Calculated properties

With DFT (PBEsol), we obtain for Cr3Se4 in No. 148 an enthalpy of formation of -0.49 eV atom⁻¹. Calculations on BPt3Sr in No. 99 with r2SCAN meta-GGA yield an enthalpy of formation of -0.68 eV atom⁻¹.